crystal	case	functional	remark	result
ZrO2 in the polar orthorhombic Pca2_1 structure with N substituted on 1.56% and F on 1.56% of the anion sites	homogeneous switching, Pca2_1 → Pbcm → Pca2_1 with O crossing the cation planes, stress-free Zr32O62NF cell	r2SCAN+rVV10	this method missed its lab check; real films switch at far lower fields	forward-switching intrinsic Ec, from the steepest gradient of the energy–polarization path 13.9 MV/cm; Ec,int from the path's maximum slope, backward direction 13.7 MV/cm
amorphous In-Zn oxide (In:Zn = 2:1)	O atom (bonded to 3 In at 2.05 to 2.16 Å), defect-free, quenched sample 8	HSE06 on r2SCAN geometries	such values missed their lab check; a learned potential made the glass	¹⁷O QCC (C_Q) 6.37 MHz
reaction Al(CH3)2Cl* → Al(CH3)Cl* + CH3* on Al-terminated θ-CuAl2(001) precovered with 3.8 (Cp) per nm²	simulation cell of 1.83 nm² in the surface plane	rev-vdW-DF2	this method missed its lab check on clean surfaces' barriers; the barrier may be far too high, as the path may not begin at the reactant's lowest pose; the layer rearranges into a higher form than its reference, and a lower one may exist; the search may have missed a lower arrangement of the layer; it binds differently on the clean surface; the clean surface's cell may differ in width	TS energy shift, covered minus clean surface, gas-referenced 1.66 eV
amorphous In-Ga oxide (In:Ga = 1:5)	Ga atom (bonded to 4 O; 3.88 Å from the defect) at an O vacancy holding one H (charge +1; as H on metal; the missing O was bonded to 1 In and 2 Ga; nearest metals Ga at 1.8 Å, In at 2.3 Å, Ga at 3.0 Å, Ga at 3.6 Å and Ga at 3.7 Å)	DFT (r2SCAN)	not checked against measurements; a learned potential made the glass; includes a lasting rearrangement of the glass; without the cell's charged background, about 0.2 eV higher per unit of positive charge; with the core hole its sign may differ	ΔEB(Ga 1s, initial state) with respect to the pristine-film Ga average -0.29 eV; defect-induced initial-state shift in the Ga 1s binding energy of the same atom 0.20 eV